The reaction Al(acac)* + F* + Sn(acac)2(g) → Al(acac)2* + SnF(acac)(g) at a top Al atom (originally bonded to 5 F) on α-AlF₃(112̄0) surface (periodic surface cell, 1.39 nm² in area) was studied in HSE06-D3(BJ)//r²SCAN+rVV10 (remark: not checked against measurements; a state may be metastable), where its reaction energy for uptake of the ligand equals -0.57 eV. The reaction Sn(OCH3)3* + CH3OH(g) → Sn(OCH3)4* + H* (on O) at a top Sn atom (originally bonded to 5 O) on bare rutile SnO2(110) (1.29 nm² cell) was studied in rev-vdW-DF2//r²SCAN+rVV10 (remark: not checked against measurements; a state may be metastable; sensitive to the slab's thickness), where its reaction energy for uptake of the ligand equals -0.59 eV. Within r²SCAN+rVV10, the reaction Ni(C2H5)* + Cl* + C2H6(g) → Ni(C2H5)2* + HCl(g) at a top Ni atom (originally bonded to 5 Cl) on NiCl₂(101̄4) facet (periodic surface cell, 1.44 nm² in area) (remark: not checked against measurements; another spin state is close in energy; includes a rearrangement of the surface) is found to have a reaction energy for uptake of the ligand of 1.78 eV. The reaction HfBr3* + F* + SiBr4(g) → HfBr4* + SiFBr3(g) at a top Hf atom (originally bonded to 6 F) on HfF₄(100) facet (periodic surface cell, 1.52 nm² in area) was studied in rev-vdW-DF2//r²SCAN+rVV10 (remark: not checked against measurements; a state may be metastable), where its reaction energy for uptake of the ligand equals 0.27 eV.